Calculated properties

HfSiO4 (hafnium silicate) in I4_1/amd, No. 141, Zr_i, ground-state configuration along the migration path; PBEsol (remark: not checked against measurements); min eig(P_ij), elastic dipole tensor, q = +2, E_F − E_VBM = 0 (positive for expansion): 7.1 eV; intermediate principal double-force moment of the defect (elastic dipole, positive = expansive), charge +2, Fermi level at the top of the valence band: 20.6 eV; highest principal component of the elastic dipole tensor, P_max (charge state +2, Fermi level at the valence band maximum, positive for expansion of the host): 30.1 eV
bond-breaking step CH3CH2I* → C2H5* + I* on chlorine-precovered molybdenum (110), 8.9 Cl nm⁻², slab cell with a surface area of 1.12 nm²; RPBE//rev-vdW-DF2 (remark: the barrier may be too high, as the path starts above the reactants' lowest state; the saddle is mainly another motion than the bond's breaking; the reactant is unbound in this method, so this means little); transition-state energy relative to the adsorbed reactant: 2.66 eV
Sc(N(CH3)2)3 adsorbed on Al/Sc-terminated Al3Sc(111) precovered with 15.3 Al per nm², 2.03 nm² cell; rev-vdW-DF2 (remark: the surface itself rearranges; an adsorbed state may be short-lived); shortest Sc–Al bond length between adsorbate and surface: 2.92 angstrom; shortest N–Al bond length between adsorbate and surface: 1.95 angstrom; maximum Sc–N bond distance in the adsorbate: 2.31 angstrom; internal C-N bond length of the adsorbate: 1.48 angstrom
monoclinic hafnium oxide in P2_1/c, No. 14, Nb_Hf–Zr_Hf pair, charge -1, spin 1, about C1 symmetry, nucleus: Nb with 7 O at 2.11 to 2.28 Å, part of the defect and with the most spin; r2SCAN on HSE06 geometries (remark: transition-metal guests' couplings missed their lab check; the orbital term is left out, and may be large; in a test radical the isotropic part was over 25% off the all-electron value); anisotropic hyperfine constant b of ⁹³Nb (A∥ = a + 2b): 23.6 MHz
4H-polytype SiC(000-1) with a single H on each top C atom, after it has adsorbed 2.0 HF per nm², 0.98 nm² slab cell; r2SCAN+rVV10 (remark: a rebuilt layer, which a real surface needn't reach; on the hexagonally stacked one of this polytype's two terraces); ⟨q_Bader⟩, added F, CN_Si = 1: -0.89 e; average F–Si distance for added F with 1 bonded Si neighbours: 1.623 angstrom
alpha-quartz silica, N_O–S_O pair, charge 0, spin 1/2, about C1 symmetry, nucleus: O with 2 Si at 1.61 to 1.62 Å, 2.62 Å from the atom with the most spin; r2SCAN on HSE06 geometries (remark: in a test radical the isotropic part was over 25% off the all-electron value); isotropic hyperfine parameter a for ¹⁷O: -4.74 MHz; ¹⁷O anisotropic hfi parameter (A∥ − a)/2: -7.71 MHz
β-Si3N4(0001) with 6.0 NH2 and 6.0 NH per nm², band of the symmetric N-H stretch of weakly hydrogen-bonded NH2 bonded to Si (one mode per cell) at the reacting site before the step N-HfCl(NH2)2* + NH3 → N-Hf(NH2)3* + HCl (earlier: HfCl4 binds at N-H and loses Cl as HCl, then NH3 replaces the grafted group's Cl with NH2, releasing HCl (twice)), 1.5 nm² cell; rev-vdW-DF2 (remark: such values missed their lab check in r2SCAN+rVV10); harmonic wavenumber: 3391 cm⁻¹
the reaction cyclo[CCCH2CH2CCH(O)CH2CH2]* + O* → cyclo[CCCH2CH2CH(O)CCH2CH]* + OH* on Ir(100); harmonic transition-state theory on r2SCAN+rVV10//rev-vdW-DF2 (remark: the same calculation in rev-vdW-DF2 missed its lab check on barriers); log10 k_fwd (s⁻¹ per site, unit coverages) at 200 °C: -3.9; log10 k_fwd (s⁻¹ per site, unit coverages) at 300 °C: -0.9; log10 k_fwd (s⁻¹ per site, unit coverages) at 400 °C: 1.2; log10 k_b (s⁻¹ per site, unit coverages) at 300 °C: -4.0
wurtzite gallium nitride in P6_3mc, No. 186, S_N–Va_Ga pair, charge 0, spin 1, about C1 symmetry, nucleus: Ga with 4 N at 1.93 to 1.96 Å, 1.93 Å from the atom with the most spin, the lower in isotropic coupling's size of 2 such; HSE06 (remark: the isotropic part lacks core polarization); isotropic hf interaction constant a of ⁶⁹Ga: -50.1 MHz; Ga-69 dipolar hyperfine constant A_dip (A∥ = A_iso + 2A_dip): 0.67 MHz
OH-terminated amorphous InGaZnO4 (6.9 OH nm⁻²), surface O atom (bonded to Ga and Zn, and to Hf of the adsorbate; 0.7 Å below the adsorbate-free surface's top heavy atom) beside the adsorbed product of the step O-Hf(NEtMe)3* + H2O → O-Hf(NEtMe)2(OH)* + HNEtMe (earlier: Hf(NEtMe)4 binds at O-H and loses NEtMe as HNEtMe), 0.86 nm⁻² coverage; r2SCAN on r2SCAN+rVV10 geometries (remark: one small patch, and a learned potential made the glass; the surface is metastable, as it has a lower form; the product may have lower forms); Bader effective charge of oxygen in the ground state: -1.27 e; Bader charge on core-ionised O, counting the hole's positive charge: -0.77 e
amorphous In-Zn-O with In:Zn = 1:2, Zn atom (with a share of the trapped electrons; neighbours O at 2.01, 2.03 and 2.06 Å; nearest metal Zn at 2.40 Å; 1.91 Å from the defect) at an O vacancy holding one H (charge -1; as H on metal; the missing O was bonded to 1 In and 3 Zn; nearest metals Zn at 1.9 Å, Zn at 2.1 Å, In at 2.3 Å, Zn at 2.4 Å and Zn at 2.8 Å); LAK ΔSCF on r2SCAN geometries (remark: not checked against measurements; a learned potential made the glass; it may ionize in a larger cell; metals trap two of the electrons, and in HSE06 such forms are almost never as stable as charge +1; without the cell's charged background, about 0.2 eV higher per unit of positive charge); zinc 2p core-level binding energy minus its mean value in the film without defects: -0.46 eV
Si nitride Si-N bond cleavage by HF2⁻ (Si(NH2)2(OH)-NHSiH3 cluster, aqueous phase), 1 M etchant, no further explicit water, associative path; ωB97M-V/C-PCM//B3LYP-D4 (remark: this method missed its lab check; in ωB97M-V/SMD it lies below a neighboring minimum, so is no barrier from that side; with so few waters the separated reactants lie too high, so the etchant seems too reactive); Gibbs energy ΔG of the Si–N bond-breaking transition state TS3 at 25 °C referenced to infinitely separated reactants: 21.2 kJ/mol